First-principles data

## CaAuAl3 (space group I4mm, tetragonal)
DFT-r2SCAN results
real permittivity ε′ at 633 nm: -0.85
imaginary part of the dielectric constant at a wavelength of 633 nm: 26

## Zr8Sb (space group I4/mmm, tetragonal)
DFT-r2SCAN results
real permittivity ε′ at 633 nm: -4.5
imaginary part of the dielectric constant at a wavelength of 633 nm: 22

## Sr4Ni (space group Pm-3m)
DFT-r2SCAN results
real permittivity ε′ at 633 nm: -8.1
imaginary part of the dielectric constant at a wavelength of 633 nm: 9.5

## CuAu12Zn3 (space group P4/mmm, tetragonal)
DFT-r2SCAN results
real permittivity ε′ at 633 nm: -12
imaginary part of the dielectric constant at a wavelength of 633 nm: 3.9

## SrCaPd2Zn2 (space group P-3m1, trigonal)
DFT-r2SCAN results
real permittivity ε′ at 633 nm: -9.3
imaginary part of the dielectric constant at a wavelength of 633 nm: 12

## CaAu5 (space group F-43m, cubic)
DFT-r2SCAN results
real permittivity ε′ at 633 nm: -7.8
imaginary part of the dielectric constant at a wavelength of 633 nm: 16

## YCuAl3 (space group Pnma, orthorhombic)
DFT-r2SCAN results
real permittivity ε′ at 633 nm: 1.9
imaginary part of the dielectric constant at a wavelength of 633 nm: 32

## YPd3Au4 (space group Immm)
DFT-r2SCAN results
real permittivity ε′ at 633 nm: 1.6
imaginary part of the dielectric constant at a wavelength of 633 nm: 18

## Zn4Al3 (space group P-1)
DFT-r2SCAN results
real permittivity ε′ at 633 nm: -16
imaginary part of the dielectric constant at a wavelength of 633 nm: 19

## ScNi12B6 (space group R-3m)
DFT-r2SCAN results
real permittivity ε′ at 633 nm: -4.5
imaginary part of the dielectric constant at a wavelength of 633 nm: 16

## Zr2Rh4Zn3 (space group C2/m, monoclinic)
DFT-r2SCAN results
real permittivity ε′ at 633 nm: 2.5
imaginary part of the dielectric constant at a wavelength of 633 nm: 21

## Y2Mg3Cu (space group P63/mmc)
DFT-r2SCAN results
real permittivity ε′ at 633 nm: -6.6
imaginary part of the dielectric constant at a wavelength of 633 nm: 9.3